bare Ru(0001) as against amorphous SiO2 with 4.1 × 10¹⁴ OH/cm², initial uptake of (2,4-dimethylpentadienyl)(ethylcyclopentadienyl)ruthenium after the inhibitor trimethoxy(propyl)silane (100 Pa; a layer with a one-molecule gap in each cell wherever it stays), P_prec = 10 Pa
functional: transition-state theory on optB88-vdW//r2SCAN+rVV10 (no better than guessing on published processes)
remark: r2SCAN+rVV10 missed its lab check on sticking probabilities; first steps on ideal surfaces, not a film's selectivity; one patch of a glass that a learned potential made; the limits are for a further step that takes 1 s or no time; the slab has a lower form; this approach missed its lab check on selectivity; uptake on SiO2 is rough
lower limit of log10 of the uptake-rate ratio Ru(0001)/SiO2 at 150 °C: 0.0
upper estimate of log10 of the uptake rate on Ru(0001) relative to SiO2 at 150 °C: 4.3